DFT results

Within DFT-HSE06, an O vacancy with added H near the interface of amorphous SiO2 on amorphous InGaZnO4 (5.6 Å into the amorphous SiO2 from interface 2) (remark: one site in one model; this method missed its lab check) is found to have an isotropic HFCC (29Si) of the atom with the largest spin population, charge state 0 of -1271.0 MHz. a C vacancy near the interface of nitrided SiO2 on the polar faces of 4H-SiC (5.8 Å into the 4H-SiC from interface 2, the C face, (000-1), of 4H-SiC against nitrided SiO2, at a site bonded to 4 Si) was studied in DFT-HSE06 (remark: one site in one model; this method missed its lab check), where its isotropic HFCC (29Si) of the atom with the largest spin population, charge state -1 equals -327.5 MHz. Within DFT-HSE06, an O vacancy near the interface of HfO2/SiO2 on Si(001) (model 2) (1.0 Å into the amorphous SiO2 from interface 3, the second interface of SiO2 with HfO2, at a site bonded to 2 Si) (remark: one site in one model; this method missed its lab check) is found to have an isotropic HFCC (29Si) of the atom with the largest spin population, charge state +1 of -1077.0 MHz. Within DFT-HSE06, a regular Si atom (as a self-trapping site) near the interface of amorphous HfO2 on amorphous SiO2 (interface 1, depth 2.2 Å into a-SiO2, 4 oxygen neighbors) (remark: one site in one model; this method missed its lab check) is found to have an isotropic HFCC (29Si) of the atom with the largest spin population, charge state -1 of -1485.2 MHz. Within DFT-HSE06, a near-interface hydrogen interstitial in HfO2/SiO2/strained Si0.75Ge0.25(001) (lattice-matched in plane to Si) (d = 1.3 Å from interface 1 (upper Si0.75Ge0.25(001)/a-SiO2 interface) into amorphous SiO2, q = +1: 1 Si neighbours, q = -1: 1 Si neighbours) (remark: one site in one model; its rebonding leaves an atom further out short of a bond; this method missed its lab check) is found to have an isotropic HFCC (29Si) of the atom with the largest spin population, charge state 0 of -238.3 MHz. Within DFT-HSE06, the C vacancy near the interface of an Al2O3 layer on 4H-SiC(0001) (in 4H-SiC, 4.0 Å from Si-face Al2O3/4H-SiC(0001) interface 1, site coordinated by 4 Si) (remark: one site in one model; this method missed its lab check) is found to have an isotropic HFCC (29Si) of the atom with the largest spin population, charge state -1 of -363.5 MHz. a Si vacancy near the SiO2/Si0.75Ge0.25(110) interface (Si0.75Ge0.25 strained to Si) (at a depth of 4.7 Å in the Si0.75Ge0.25 from interface 1, with 1 Ge + 3 Si as nearest neighbors) was studied in DFT-HSE06 (remark: one site in one model; this method missed its lab check), where its isotropic HFCC (29Si) of the atom with the largest spin population, charge state -1 equals -445.6 MHz. Within DFT-HSE06, hydrogen at an interstitial site near the junction of orthorhombic-phase Hf0.5Zr0.5O2(100) and amorphous SiO2 (6.4 Å deep in the amorphous SiO2 measured from interface #1, number of bonds: 1 to O for charge +1 e, 1 to Si for charge -1 e) (remark: one site in one model; the H stays a proton, with its electrons on the stack's own atoms; this method missed its lab check) is found to have an isotropic HFCC (29Si) of the atom with the largest spin population, charge state 0 of -1237.2 MHz. an N vacancy near the interface of SiO2 on Si3N4 (interface 1, depth 1.1 Å into a-SiO2, 3 silicon neighbors) was studied in DFT-HSE06 (remark: one site in one model; the defect moves or rebonds away from this site; its rebonding leaves an atom further out short of a bond; this method missed its lab check), where its isotropic HFCC (29Si) of the atom with the largest spin population, charge state 0 equals -833.7 MHz. a vacant Si site near the boundary between Si4O5N2 and a Si(001) substrate (3.4 Å deep on the Si side of interface 1, 4 Si bonds at the site) was studied in DFT-HSE06 (remark: one site in one model; this method missed its lab check), where its isotropic HFCC (29Si) of the atom with the largest spin population, charge state +1 equals -276.5 MHz.